Computed values

- CuCaP$_{2}$O$_{7}$ (space group P2$_{1}$/c): revPBE+D3 optical permittivity ε$_{opt}$ 3.57